We ran HISS on antiperovskite Sc3AlC (Pm-3m) and found that its DOS within ~0.2 eV of EF is 0.085 states/eV per atom.
We ran DFT (PBEsol) on CaCo2SiGa (I4mm) (on the lattice of CaCo2SiSb) and found that its DOS within ~0.2 eV of EF is 0.570 states/eV per atom.
When trigonal Hf1 Lu2 N3 (P-3m1) is calculated with DFT (PBEsol), the DOS within ~0.2 eV of EF is 0.166 states/eV per atom, the G_VRH is 170.7 GPa, the VRH-averaged elastic modulus E is 406.5 GPa, the elastic stiffness constant C11 is 442.0 GPa, the elastic stiffness constant C12 is 102.8 GPa and the elastic stiffness constant C13 is 114.0 GPa.
We ran DFT (r2SCAN) on hexagonal Al1 Ga4 Sr1 (P6/mmm) (remark: doubtful) and found that its DOS within ~0.2 eV of EF is 0.320 states/eV per atom.
When trigonal Ba1 Ca1 Cu2 Ga2 (P-3m1) is calculated with DFT-LDA, the DOS within ~0.2 eV of EF is 0.818 states/eV per atom.
When trigonal Ge1 Si2 Sn1 (P3m1) (under an applied pressure of 0.5 GPa) is calculated with optB88-vdW, the DOS within ~0.2 eV of EF is 0.120 states/eV per atom.
We ran hybrid DFT (HSE06) on monoclinic Cu1 Nb1 Ru1 W1 (P2/m) and found that its DOS within ~0.2 eV of EF is 0.493 states/eV per atom and its Fermi velocity averaged over the Fermi surface is 5.947 10⁵ m/s.
When rhombohedral Ba1 Cu1 (R-3m) is calculated with rSCAN, the DOS within ~0.2 eV of EF is 0.648 states/eV per atom.
When tetragonal Ga5 Hf1 Sc2 (I4mm) is calculated with DFT (PBEsol), the DOS within ~0.2 eV of EF is 0.486 states/eV per atom, the G_VRH is 38.07 GPa, the VRH-averaged elastic modulus E is 101.0 GPa, the elastic stiffness constant C11 is 138.4 GPa, the elastic stiffness constant C12 is 79.97 GPa and the elastic stiffness constant C13 is 66.52 GPa.
When cubic Ag1 Ti1 Zn2 (Fm-3m) (cell parameters taken from ZrAgZn2) is calculated with mBEEF, the DOS within ~0.2 eV of EF is 0.648 states/eV per atom and the Fermi velocity averaged over the Fermi surface is 3.320 10⁵ m/s.
We ran vdW-DF2 on orthorhombic C3 V2 W2 (Imm2) and found that its DOS within ~0.2 eV of EF is 0.567 states/eV per atom.
When tetragonal Al2 Co3 Zn1 (P4/mmm) is calculated with SCAN, the DOS within ~0.2 eV of EF is 0.296 states/eV per atom.